DFT results

MgPbF6 in R-3, (11-20) surface, 5.3 Å film; DFT (r2SCAN); γ$_{surf}$: 0.62 J m-2
hexagonal pentatitanium trisilicide; HSE12; N(E) within ~0.4 eV of E$_F$: 0.356 states/eV per atom
Hf$_2$ZrPd$_9$ in P4/mmm, neutral palladium vacancy defect (VPd) (site 2 of 4), supercell size: 24 atoms; DFT (r2SCAN); average nearest-neighbor outward relaxation at the defect site: -0.026 angstrom; largest displacement magnitude among host-lattice atoms: 0.057 angstrom
MgMnSi in P4/nmm; PBEsol+DMFT; largest long-lived d-shell local moment in the paramagnetic state: 1.742 μ_B; largest unscreened (instantaneous) d-shell local moment: 2.477 μ_B
CaLa$_2$SbN in P4/mmm, neutral nitrogen vacancy defect (VN), supercell size: 40 atoms; r2SCAN+SOC; N(E) within ~0.4 eV of E$_F$: 0.699 states/eV per atom
Ti2MoAl, (110) film, about 14 Å thick, with W for the outermost Ti; DFT (PBEsol); N(E) within ~0.2 eV of E$_F$: 0.659 states/eV per atom
Cu$_2$CdSiSSe$_3$ in Cm; PET-OMAD-S (machine-learned potential); volume: 21.0 Å3/atom
Ge$_3$Si$_2$C in I$\bar{4}$m2, neutral silicon vacancy defect (VSi), 54-atom cell, μ$_i$ = μ$_i$(pure element); DFT (LDA); energy of formation: 1.07 eV
Nb$_2$Sn(001) in I4/mmm, 4.5 Å thick film; r2SCAN+SOC; γ$_{surf}$: 2.73 J m-2
BaTeSe$_2$(001) in C2/c, 14.4 Å thick film; hybrid DFT (HSE06); IP: 5.38 eV
W3MoS7Se in Pm, P substituting for S (site 6 of 7), 1 in 28; hybrid DFT (HSE06) (remark: doubtful: it includes the strain energy of another functional's geometry); substitution energy: 2.03 eV
orthorhombic neptunium(001), 8.3 Å thick film; hybrid DFT (HSE06); N(E) within ~0.2 eV of E$_F$: 1.286 states/eV per atom
SnPt3S4Se4 in P3m1; DFT (PBEsol); calculated occupied-unoccupied gap: 0.000 eV
Mg2V2O7 in C2/c, Cu substituting for Mg, 1 in 8; DFT (PBEsol); total spin moment m$_s$ of the cell: 1 μ_B; maximum spin magnetic moment on a single atom: 0.593 μ_B
tantalum diselenide in P$\bar{6}$m2, bromine incorporated on the selenium sublattice (BrSe) (site 1 of 4), sublattice concentration 1/24; r2SCAN+D3(BJ); N(E) within ~0.4 eV of E$_F$: 0.612 states/eV per atom
Zr$_3$IrGa$_5$ in P31m, neutral antisite iridium on the zirconium sublattice (IrZr), 27-atom cell, μ$_i$ = μ$_i$(pure element); DFT (r2SCAN); energy of formation: 2.43 eV
FeCoSi in Pnma, (010) surface, 7.4 Å film; HISS (remark: doubtful); E$_{vac}$ − E$_F$: 4.51 eV
Sr$_3$In$_2$As$_4$(110) in C2/m, 12.1 Å thick film; SevenNet-l3i5 (machine-learned potential); γ$_{surf}$: 0.51 J m-2
Sc$_6$RuTe$_2$ in P31m; DFT (r2SCAN); cell parameter a: 7.732 angstrom; lattice parameter c: 3.841 angstrom
NbAu$_2$ in P6/mmm, zinc incorporated on the niobium sublattice (ZnNb), sublattice concentration 1/9; PBEsol+D3(BJ)+SOC; N(E) within ~0.4 eV of E$_F$: 0.383 states/eV per atom
PtNi$_2$Cu$_3$ in P3m1; MACE-MPA-0 (machine-learned potential) (remark: without LO-TO splitting); maximum zone-center phonon frequency (no LO-TO splitting): 256 cm^-1
SrRhGa$_6$ in P4/mmm, neutral gallium vacancy defect (VGa) (5-fold site), 32-atom cell, μ$_i$ = μ$_i$(pure element); DFT (r2SCAN); energy of formation: 1.31 eV
VNbCSn in P$\bar{6}$m2; r2SCAN+D3(BJ)-ATM; N(E) within ~0.2 eV of E$_F$: 0.549 states/eV per atom
CaNiGe(100) in P4/nmm, 10.3 Å thick film; HISS; calculated bandgap energy: 0.00 eV